Calculated properties

When kappa-Ga2O3 is calculated with r²SCAN, the bulk elastic modulus is 201 GPa. When Ga2O3 (β, C2/m) is measured, the bulk modulus is 202 GPa.
When Cs12Cd6Te11 [Cm, No. 8] is calculated with r2SCAN+rVV10, the bulk elastic modulus is 15 GPa.